Calculated properties

Q: What does harmonic transition-state theory on rev-vdW-DF2 give for *CH3NC(CH2)N → *CH2CN + *CH3N on the Al-terminated (100) facet of NiAl (remark: this method missed its lab check on barriers)?
A: The log10 of the forward rate constant in s⁻¹ (200 °C) is 1.3, the log10 of the forward rate constant in s⁻¹ (300 °C) is 3.5, the log10 of the forward rate constant in s⁻¹ (400 °C) is 5.0 and the log10 of the backward rate constant in s⁻¹ (300 °C, per site at unit coverages) is 4.8.